First-principles data

* Ho2CF2 in P-3m1: r2SCAN meta-GGA (remark: 4f moments left out) net spin moment 0.00 μ_B/atom
* HfGa2 in I41/amd, #141: r2SCAN meta-GGA net spin moment 0.00 μ_B/atom
* LiPb2F5 in Cmc21: r²SCAN+rVV10 net spin moment 0.00 μ_B/atom
* 2H-barium nickel trioxide in P63/mmc, #194: r2SCAN meta-GGA net spin moment 0.00 μ_B/atom
* RbIr2Si2 in I4/mmm, #139: r2SCAN meta-GGA net spin moment 0.00 μ_B/atom
* pyrochlore neodymium dititanate: r2SCAN meta-GGA (remark: 4f moments left out) net spin moment 0.00 μ_B/atom
* Tl2Cu9Se6 in P422, #89: r2SCAN meta-GGA net spin moment 0.00 μ_B/atom
* Tl2Cu2SiS4 in Ccce, #68: r²SCAN+rVV10 net spin moment 0.00 μ_B/atom
* sodium magnesium hydride (NaMgH3) in R-3c, #167: r2SCAN meta-GGA net spin moment 0.00 μ_B/atom
* La2PtAu in Fm-3m, #225: r²SCAN+rVV10 net spin moment 0.00 μ_B/atom
* TiCuGa2 in P4/mmm, #123: GGA-PBE net spin moment 0.00 μ_B/atom
* SrLa2Ir3Sn3 in Amm2: GGA-PBE net spin moment 0.00 μ_B/atom
* CsCdScTe3 in Cmcm, #63: r²SCAN+rVV10 net spin moment 0.00 μ_B/atom
* CsBaNi4As4 in P4/mmm, #123: GGA-PBE net spin moment 0.00 μ_B/atom
* RbNaRu3As3 in P4mm: r²SCAN+rVV10 net spin moment 0.00 μ_B/atom
* Na3WO4Cl in P21: r2SCAN meta-GGA net spin moment 0.00 μ_B/atom
* Li3B8N9 in Cm, #8: r²SCAN+rVV10 net spin moment 0.00 μ_B/atom
* Pa3Sb in Pm-3m: GGA-PBE net spin moment 0.00 μ_B/atom
* Lu3Cu4Sn4 in C2/m: r2SCAN meta-GGA net spin moment 0.00 μ_B/atom
* Pb3Sb4O13 in R3m, #160: r2SCAN meta-GGA net spin moment 0.00 μ_B/atom
* TlTcO4Cl2 in I-4, #82: r²SCAN+rVV10 net spin moment 0.00 μ_B/atom
* ScMg2Al20 in Amm2: r2SCAN meta-GGA net spin moment 0.00 μ_B/atom
* Ba4PtO6 in R-3c: r2SCAN meta-GGA net spin moment 0.00 μ_B/atom
* CsAs4O6I in P6/mmm, #191: optB86b-vdW net spin moment 0.00 μ_B/atom
* Ba3PtN in Pnma: r²SCAN+rVV10 net spin moment 0.00 μ_B/atom
* YbNi4As2 in P42/mnm, #136: r2SCAN meta-GGA net spin moment 0.00 μ_B/atom
* Mg2Au3PaO6 in P6322, #182: r2SCAN meta-GGA net spin moment 0.00 μ_B/atom
* pentalithium aluminate (Li5AlO4) in Pbca, #61: r2SCAN meta-GGA net spin moment 0.00 μ_B/atom
* Zr2Bi in I4/mmm, #139: r²SCAN+rVV10 net spin moment 0.00 μ_B/atom
* ZnThTeO6 in P312, #149: r²SCAN+rVV10 net spin moment 0.00 μ_B/atom
* BaAg2GeS4 in I-42m, #121: r2SCAN meta-GGA net spin moment 0.00 μ_B/atom
* TlScS2 in R-3m, #166: r²SCAN+rVV10 net spin moment 0.00 μ_B/atom